At the r²SCAN level, the yttrium scandium aluminum sulfide YSc2AlS6 (R3, no. 146) shows a mean on-site interatomic force constant (IFC) for Y of 140 N/m, a mean on-site interatomic force constant (IFC) for Sc of 133 N/m, a mean on-site interatomic force constant (IFC) for Al of 101 N/m and a mean on-site interatomic force constant (IFC) for S of 117 N/m.
At the r2SCAN + SOC level, conduction electrons in barium rhodium germanide BaRh2Ge2 (I4/mmm, no. 139) (remark: The undoped crystal's own electrons and holes change the coefficient by 10 μV/K or more up to 10²⁰ per cm³ at 300 K, up to 10²¹ at 600 K and up to 10²¹ at 900 K, and the second set's often at heavier doping and lower temperature too. Those values hang on the overlap, and on giving electrons and holes the same relaxation time. HSE06 gives these bands no gap) shows a peak thermoelectric power factor per relaxation time at 300 K of 0.39 ×10¹⁰ W/(m K² s), a peak thermoelectric power factor per relaxation time at 600 K of 1.3 ×10¹⁰ W/(m K² s) and a peak thermoelectric power factor per relaxation time at 900 K of 2.4 ×10¹⁰ W/(m K² s).
According to r²SCAN, the scandium sulfide Sc2S3 (C2/m, no. 12) (for T = 600 K) has a κ_L along a of 2.9 W/m·K, a lattice thermal conductivity κ_l in the b direction of 2.7 W/m·K and a phonon thermal conductivity parallel to c of 2.4 W/m·K.
At the r2SCAN+rVV10 level, the yttrium bismuth telluride YBiTe3 (P2_1/m, no. 11) (for T = 600 K) shows a median phonon group velocity (heat-carrying modes, κ_max direction) of 1.0 km/s and a median τ of heat-carrying phonons along the κ_max direction of 8.5 ps.
According to r²SCAN, Li4Be3(AsO4)3Cl (P-43n) (at 600 K) has a heat-carrier mean free path (median) of 57 nm, a v_median of heat-carrying phonons of 3.3 km/s and a median heat-carrier lifetime of 16 ps.
According to r2SCAN and HSE06, the yttrium aluminum vanadium sulfide Y3AlVS7 (P6_3, no. 173) has a static ε_r of 14.3.
According to HSE06 + SOC, valence-band holes in hafnium zirconium oxide Hf3ZrO8 (I-42m, no. 121) has a thermoelectric power (TEP) at 900 K with doping of 1e+18 per cubic centimetre of 898 μV/K, a thermoelectric power (TEP) at 900 K with doping of 1e+19 per cubic centimetre of 700 μV/K, a thermoelectric power (TEP) at 900 K with doping of 1e+20 per cubic centimetre of 502 μV/K and a thermoelectric power (TEP) at 900 K with doping of 1e+21 per cubic centimetre of 305 μV/K.
At the r2SCAN+U level, FMoO4P (C2/m, no. 12) (remark: without LO-TO splitting) shows a highest phonon wavenumber at q = 0 (without LO–TO splitting) of 1144 cm^-1.